Simulation summary

When SrCa4O5 (No. 12) ((001) in-plane biaxial strain of +0.8%) is calculated with PBEsol, the strain energy per atom is 1.293 meV per atom and the avg. in-plane stress (+ = tension) is 1.797 GPa.
We ran r²SCAN on V2GaC (P63/mmc) and found that its atomic volume is 11.8 Å^3/atom.
We ran PBEsol+D3(BJ) on In2Al2Te3S3 (No. 8) (remark: doubtful: it includes the strain energy of another functional's geometry) and found that its heat of formation is -0.46 eV/atom.
When Ti3O4 (I4/mmm) is calculated with HSE06, the calculated band gap is 0.00 eV.